Simulation summary

Formula  Case  Theory  Remark  Gallium-71 quadrupolar coupling C_Q [MHz]  EFG tensor asymmetry
amorphous InGaZnO4  Ga atom (with a share of the trapped electrons; neighbours O at 1.84, 1.87, 1.90 and 1.91 Å; nearest metal In at 3.07 Å; 2.26 Å from the defect) at an O vacancy (charge 0; the missing O was bonded to 1 In, 1 Ga and 1 Zn; nearest metals In at 1.8 Å, Zn at 1.9 Å, Ga at 2.3 Å, In at 2.9 Å and In at 3.5 Å)  HSE06 on r2SCAN geometries  such values missed their lab check; a learned potential made the glass  33.2  0.55